DFT results

Calculations on a CdNaSb(001) slab (Pnma, orthorhombic) (top layer Na, then Sb, from the bulk band edges) with r²SCAN+rVV10 yield an E_vac − E_CBM of 3.01 eV.
With r2SCAN, we obtain for a Nb2O5(010) slab (P1, triclinic) (top layer O (out of NbO), then Nb (out of NbO2), 2 O (out of NbO2), Nb (out of NbO) and 2 O, from the bulk band edges) an E_vac − E_CBM of 4.18 eV. Measurements on Nb2O5 (phase not stated) find an electron affinity of 4.33 eV.
With r2SCAN, we obtain for an alpha-O8P2Zn3(11-2) slab (top layer Zn, then ZnO2, from the bulk band edges) an E_vac − E_CBM of 3.51 eV.
Calculations on a Cr2K2O8Sr(0001) slab (R-3m, rhombohedral) (top layer K, then 3 O, from the bulk band edges) with HSE06 yield an E_vac − E_CBM of 1.73 eV.
With HSE06, we obtain for the (11-20) facet of pabstite (BaO9Si3Sn) (top layer half a layer of Si2O4, then O, from the bulk band edges) an E_vac − E_CBM of 3.08 eV.
Calculations on an ordered In0.5Al0.5As(01-18) slab (R3m, rhombohedral) (top layer As, then InAlAs, from the bulk band edges) with HSE06 yield an E_vac − E_CBM of 3.95 eV.
Calculations on an AsCd2P3Si2(100) slab (C2, monoclinic) (top layer half a layer of AsP, then CdSi, from the bulk band edges) with HSE06 yield an E_vac − E_CBM of 4.01 eV.
Calculations on an InSe3Si(20-1) slab (C2/m, monoclinic) (top layer Se, then Se and In, from the bulk band edges) with r²SCAN+rVV10 yield an E_vac − E_CBM of 4.44 eV.